Task: estimate the DFT (r2SCAN) result for Ba2YPtO6 (space group Fm-3m).
Answer: density of electronic states at ε_F 0.46 per eV per atom

Task: estimate the DFT (r2SCAN) result for TiRhAu (space group Imm2).
Answer: C44 85.9 GPa, C55 67.0 GPa and C66 105 GPa